formula & symmetry & method & Sc 3d PDOS at E$_{F}$ (states/eV/Sc atom) & Ag 4d PDOS at E$_{F}$ (states/eV/Ag atom) & Ga 4s PDOS at E$_{F}$ (states/eV/Ga atom) & Ga 4p PDOS at E$_{F}$ (states/eV/Ga atom) \\
\hline
Sc6Ag5Ga & Cmmm & r2SCAN & 0.90 & 0.068 & 0.018 & 0.40 \\